DFT results

Task: estimate the DFT-PBEsol result for In3Ru (space group P42/mnm).
Answer: volume 22.1 Å³ per atom

Q: What does hybrid DFT (HSE06) give for InWN3 (space group Pmc21) (on the lattice of YWN3)?
A: The calculated bandgap is 1.43 eV.

Task: estimate the DFT (r2SCAN) result for AuCuK2Cl6 (space group I4/mmm).
Answer: volume 25.7 Å³ per atom

Task: estimate the DFT-PBEsol result for Gd3SbO7 (space group Cmcm).
Answer: formation energy from the elements -3.04 eV/atom

Q: What does DFT (r2SCAN) give for ordered MgSn0.5Si0.5N2 (space group I-42m) (+1% strain along [001], no Poisson relaxation)?
A: The median optical transition energy E_med is 7.599 eV, the strain energy per atom is 0.831 meV atom⁻¹ and the stress along the uniaxial loading direction (positive for tension) is 2.496 GPa.

Q: What does WC give for cubic perovskite VPbO3 (remark: doubtful: the k-mesh, or the interpolation on it, may be too coarse)?
A: The net spin moment is 0.08 μB/atom.

Task: estimate the PBEsol+U+SOC result for CoErC (space group P42/mmc) (-1.6% strain applied along the [100] axis).
Answer: net spin moment 1.02 μB/atom

Task: estimate the OFR2 result for Ta4WCrZr2C8 (space group P-1) (-1.5% (001) biaxial strain).
Answer: calculated bandgap 0.00 eV

Q: What does hybrid DFT (HSE06) give for CoPbNaH6 (space group Cm)?
A: The calculated min. direct gap is 3.124 eV.

Task: estimate the DFT (r2SCAN) result for a sheet of ScSbSe3 (+1.6% biaxial strain in its plane).
Answer: effective mass of electrons 0.26 m0

Task: estimate the hybrid DFT (HSE06) result for Cu2CdSnTe4 (space group P1).
Answer: electronic density of states near the Fermi level (within about 0.4 eV) 0.166 states/eV per atom

Q: What does evGW@r2SCAN give for C6H2B2Cl2Se4 (space group P-1) (pressure: 2 GPa)?
A: The calculated bandgap is 4.96 eV.

Task: estimate the optB88-vdW result for NbSi (space group F-43m).
Answer: electronic density of states near the Fermi level (within about 0.4 eV) 1.040 states/eV per atom

Task: estimate the PBEsol+SOC result for MnSrTeO6 (space group P312).
Answer: net spin moment 0.33 μB/atom

Task: estimate the LAK result for Al2GaIn3As5P (space group Cm).
Answer: calculated min. direct gap 1.201 eV

Task: estimate the DFT-PBEsol result for CuW6Ta (space group P4/mmm).
Answer: volume 15.5 Å³ per atom